Simulation summary

D019 Fe3Sn (space group P63/mmc), double counting: fixed, bands: r2scan, kelvin: 600, wavelength: 5000 | r2SCAN+DMFT at 600 K with a fixed double counting, paramagnetic, from the conductivity under 0.5 eV | plasma energy from the DMFT conductivity integrated up to 0.5 eV 3.99 eV
LiTa2N3 (space group P63/mcm), double counting: following, bands: r2scan, kelvin: 600, wavelength: 633 | r2SCAN+DMFT at 600 K with no U on the anions, paramagnetic, from the conductivity under 0.5 eV | plasma energy from the DMFT conductivity integrated up to 0.5 eV 2.39 eV
AsGeLi2Mn2 (space group P4mm), j: 0.82, double counting: fixed, bands: r2scan, kelvin: 600, wavelength: 5000 | r2SCAN+DMFT at 600 K with J = 0.82 eV, no U on the anions and a fixed double counting, paramagnetic, from the conductivity under 0.5 eV | plasma energy from the DMFT conductivity integrated up to 0.5 eV 2.54 eV
AsGe2Mg4Ni6O16 (space group C2/m) | r2SCAN+DMFT at 600 K with no U on the anions, paramagnetic, from the conductivity under 0.5 eV | plasma energy from the DMFT conductivity integrated up to 0.5 eV 1.87 eV
Nb3O5V (space group P21/m) | r2SCAN+DMFT at 600 K with no U on the anions, paramagnetic, from the conductivity under 0.5 eV | plasma energy from the DMFT conductivity integrated up to 0.5 eV 4.02 eV
Dy2Fe2Te (space group P63/mmc), double counting: fixed, bands: r2scan, kelvin: 600, wavelength: 5000 | r2SCAN+DMFT at 600 K with no U on the anions and a fixed double counting, paramagnetic, from the conductivity under 0.5 eV | plasma energy from the DMFT conductivity integrated up to 0.5 eV 2.96 eV
Mn5Fe3Si16 (space group Cm) | r2SCAN+DMFT at 600 K with a fixed double counting, paramagnetic, from the conductivity under 0.5 eV | plasma energy from the DMFT conductivity integrated up to 0.5 eV 2.13 eV
CsO6W2 (space group Fd-3m), double counting: following, kelvin: 600, wavelength: 633 | r2SCAN+DMFT at 600 K with no U on the anions, paramagnetic, from the conductivity under 0.5 eV | plasma energy from the DMFT conductivity integrated up to 0.5 eV 1.82 eV
Ca2LaN6Ti3 (space group Pmmn), double counting: following, bands: r2scan, kelvin: 600, wavelength: 5000 | r2SCAN+DMFT at 600 K with no U on the anions, paramagnetic, from the conductivity under 0.5 eV | plasma energy from the DMFT conductivity integrated up to 0.5 eV 2.32 eV
O9V4 (space group Pnma) | r2SCAN+DMFT at 600 K with no U on the anions, paramagnetic, from the conductivity under 0.5 eV | plasma energy from the DMFT conductivity integrated up to 0.5 eV 1.39 eV
Hf2Co2SnSb (space group I-42d) | r2SCAN+DMFT at 600 K with no U on the anions and a fixed double counting, paramagnetic, from the conductivity under 0.5 eV | plasma energy from the DMFT conductivity integrated up to 0.5 eV 2.98 eV
As10Co9Cs5Zn (space group I-4), double counting: fixed, bands: r2scan, kelvin: 600, wavelength: 5000 | r2SCAN+DMFT at 600 K with no U on the anions and a fixed double counting, paramagnetic, from the conductivity under 0.5 eV | plasma energy from the DMFT conductivity integrated up to 0.5 eV 3.02 eV
Hf3N12Sc8Ta (space group C2/m), double counting: following, bands: r2scan, kelvin: 600, wavelength: 633 | r2SCAN+DMFT at 600 K with no U on the anions, paramagnetic, from the conductivity under 0.5 eV | plasma energy from the DMFT conductivity integrated up to 0.5 eV 5.88 eV
CoFeN2 (space group P-4m2), j: 1.5, double counting: fixed, bands: r2scan, kelvin: 600, wavelength: 5000 | r2SCAN+DMFT at 600 K with J = 1.5 eV, no U on the anions and a fixed double counting, paramagnetic, from the conductivity under 0.5 eV | plasma energy from the DMFT conductivity integrated up to 0.5 eV 5.11 eV
Fe3Ge2Mn3Te2 (space group C2/m), double counting: fixed, bands: r2scan, kelvin: 600, wavelength: 5000 | r2SCAN+DMFT at 600 K with no U on the anions and a fixed double counting, paramagnetic, from the conductivity under 0.5 eV | plasma energy from the DMFT conductivity integrated up to 0.5 eV 3.01 eV
MnAuSn (space group F-43m), double counting: fixed, bands: r2scan, kelvin: 600, wavelength: 5000 | r2SCAN+DMFT at 600 K with a fixed double counting, paramagnetic, from the conductivity under 0.5 eV | plasma energy from the DMFT conductivity integrated up to 0.5 eV 3.70 eV
As2CoFeLi2 (space group P-4m2), double counting: fixed, bands: r2scan, kelvin: 600, wavelength: 5000 | r2SCAN+DMFT at 600 K with no U on the anions and a fixed double counting, paramagnetic, from the conductivity under 0.5 eV | plasma energy from the DMFT conductivity integrated up to 0.5 eV 2.81 eV
Ti2N2F (space group I4/mmm), double counting: following, bands: r2scan, kelvin: 600, wavelength: 633 | r2SCAN+DMFT at 600 K with no U on the anions, paramagnetic, from the conductivity under 0.5 eV | plasma energy from the DMFT conductivity integrated up to 0.5 eV 3.99 eV